First-principles data

Pd$_2$PtSe$_6$ [R$\bar{3}$, rhombohedral]; LDA (remark: doubtful: it includes the strain energy of another functional's geometry); mixing energy relative to PdSe$_2$ and PtSe$_2$ in the P$\bar{3}$m1 structure 0.592 meV/atom